First-principles data

elementary step MoO(CH3)F3* + * → MoOF3* + CH3* on Mo(110) by rev-vdW-DF2 (remark: this method missed its lab check) => activation energy from the adsorbed reactant 0.27 eV
reaction Ni(tmeda)Cl* → NiCl* + tmeda* on Ni/Si-terminated NiSi(111), tmeda: tetramethylethylenediamine by optB88-vdW//rev-vdW-DF2 (remark: the same calculation in rev-vdW-DF2 missed its lab check) => activation energy from the adsorbed reactant 0.47 eV
reaction Ru(dmbd)(CO)2* → Ru(CO)2* + dmbd* on Ru(0001), dmbd: 2,3-dimethylbutadiene by optB88-vdW//rev-vdW-DF2 (remark: the same calculation in rev-vdW-DF2 missed its lab check; an earlier saddle may be higher; only an estimate, as no saddle converged) => activation energy from the adsorbed reactant 1.17 eV
elementary step RuCl(CO)2* + * → Ru(CO)2* + Cl* on RuAl(100) with Al termination by r2SCAN+rVV10//rev-vdW-DF2 (remark: the same calculation in rev-vdW-DF2 missed its lab check) => activation energy from the adsorbed reactant 0.27 eV